crystal, space group, system, method, result, experiment
Cs4MgF6, R-3c, -, r2SCAN+rVV10, calculated density 4.71 g cm⁻³; energy relative to the most stable decomposition products 19 meV atom⁻¹; cohesive energy 4.14 eV per atom, -
(311)-oriented Fe2MoAl surface, Fm-3m, -, DFT-r2SCAN, surface energy γ 2.7 J/m2, -
VP2, C2/m, -, DFT-r2SCAN, calculated density 4.58 g cm⁻³; energy relative to the most stable decomposition products 0 meV atom⁻¹; cohesive energy 4.47 eV per atom; electronic DOS g(EF) 0.11 per eV per atom, density = 4.557 g/cm³ (X-ray)
columbite-type magnesium metaniobate, -, -, DFT-r2SCAN, net magnetization 0.0 μB/atom, -
Ba3Te2O9, P63/mmc, N on O's site, "r2SCAN, against HSE06's band edges", EC − ED 3.71 eV; energy separation between the deepest defect level and the nearest band edge 2.20 eV; acceptor ionization energy ΔEA from the valence band edge 2.29 eV; classical capture barrier height in the configuration coordinate diagram 0.34 eV; acceptor-related emission peak energy 1.22 eV, -
211 MAX phase chromium aluminium carbide, -, without spin polarization, DFT-r2SCAN, E_form -0.1 eV per atom, -
CaPd3, Pm-3m, -, DFT-r2SCAN, net magnetization 0.0 μB/atom, -
Ag3Sn2, Cmce, -, r2SCAN+rVV10, calculated bandgap 0.0 eV, -